Computed values

Crystal & Space group & Functional & Result \\
\hline
BaSrBi$_{2}$O$_{6}$ & P2$_{1}$ & r2SCAN & Bi a-axis RMS displacement at 298 K 0.072 angstrom; square root of the b-axis mean-square displacement of Bi at 298 K 0.070 angstrom; rms displacement of Bi along c at 298 K 0.073 angstrom; O a-axis RMS displacement at 298 K 0.109 angstrom; square root of the b-axis mean-square displacement of O at 298 K 0.114 angstrom; rms displacement of O along c at 298 K 0.118 angstrom \\
Tb$_{2}$GeB$_{2}$O$_{8}$ & Pbcn & r2SCAN & B a-axis RMS displacement at 298 K 0.063 angstrom; square root of the b-axis mean-square displacement of B at 298 K 0.061 angstrom; rms displacement of B along c at 298 K 0.067 angstrom; O a-axis RMS displacement at 298 K 0.070 angstrom; square root of the b-axis mean-square displacement of O at 298 K 0.074 angstrom; rms displacement of O along c at 298 K 0.080 angstrom \\
TeSe2 & P21 & r²SCAN+rVV10 & Te a-axis RMS displacement at 298 K 0.130 angstrom; square root of the b-axis mean-square displacement of Te at 298 K 0.152 angstrom; rms displacement of Te along c at 298 K 0.152 angstrom; Se a-axis RMS displacement at 298 K 0.134 angstrom; square root of the b-axis mean-square displacement of Se at 298 K 0.160 angstrom; rms displacement of Se along c at 298 K 0.169 angstrom \\
Cd$_{3}$Tl$_{2}$Sb$_{3}$ & C2/m & r²SCAN+rVV10 & Cd a-axis RMS displacement at 298 K 0.173 angstrom; square root of the b-axis mean-square displacement of Cd at 298 K 0.154 angstrom; rms displacement of Cd along c at 298 K 0.156 angstrom; Tl a-axis RMS displacement at 298 K 0.200 angstrom; square root of the b-axis mean-square displacement of Tl at 298 K 0.186 angstrom; rms displacement of Tl along c at 298 K 0.197 angstrom \\
BaLa4Cu4FeO13 & P4/m & r²SCAN+U & rms displacement of Ba along c at 298 K 0.102 angstrom; 298 K rms displacement ⟨u_⊥c²⟩^(1/2) of barium atoms 0.089 angstrom; rms displacement of La along c at 298 K 0.068 angstrom; 298 K rms displacement ⟨u_⊥c²⟩^(1/2) of lanthanum atoms 0.078 angstrom; rms displacement of Cu along c at 298 K 0.060 angstrom; 298 K rms displacement ⟨u_⊥c²⟩^(1/2) of copper atoms 0.072 angstrom \\
BiFeIn$_{2}$O$_{6}$ & R3 & r²SCAN+U & rms displacement of O along c at 298 K 0.093 angstrom; 298 K rms displacement ⟨u_⊥c²⟩^(1/2) of oxygen atoms 0.082 angstrom \\
CaAu3Al7 & R-3c & r2SCAN & rms displacement of Ca along c at 298 K 0.083 angstrom; 298 K rms displacement ⟨u_⊥c²⟩^(1/2) of calcium atoms 0.088 angstrom; rms displacement of Au along c at 298 K 0.071 angstrom; 298 K rms displacement ⟨u_⊥c²⟩^(1/2) of gold atoms 0.077 angstrom; rms displacement of Al along c at 298 K 0.085 angstrom; 298 K rms displacement ⟨u_⊥c²⟩^(1/2) of aluminum atoms 0.092 angstrom \\
Cu2MgGeSe4 & I-42m & r2SCAN & rms displacement of Se along c at 298 K 0.104 angstrom; 298 K rms displacement ⟨u_⊥c²⟩^(1/2) of selenium atoms 0.105 angstrom \\
BaB$_{4}$Se$_{7}$ & Pmn2$_{1}$ & r2SCAN & Se a-axis RMS displacement at 298 K 0.080 angstrom; square root of the b-axis mean-square displacement of Se at 298 K 0.085 angstrom; rms displacement of Se along c at 298 K 0.081 angstrom \\
MgInF$_{5}$ & C2/c & r2SCAN & Mg a-axis RMS displacement at 298 K 0.080 angstrom; square root of the b-axis mean-square displacement of Mg at 298 K 0.080 angstrom; rms displacement of Mg along c at 298 K 0.079 angstrom; In a-axis RMS displacement at 298 K 0.071 angstrom; square root of the b-axis mean-square displacement of In at 298 K 0.076 angstrom; rms displacement of In along c at 298 K 0.081 angstrom \\
In$_{2}$GaVO$_{6}$ & R3 & r²SCAN+U & rms displacement of O along c at 298 K 0.079 angstrom; 298 K rms displacement ⟨u_⊥c²⟩^(1/2) of oxygen atoms 0.071 angstrom \\
BaCo$_{2}$(PO$_{4}$)$_{2}$ & R$\bar{3}$ & r²SCAN+U & rms displacement of O along c at 298 K 0.097 angstrom; 298 K rms displacement ⟨u_⊥c²⟩^(1/2) of oxygen atoms 0.083 angstrom \\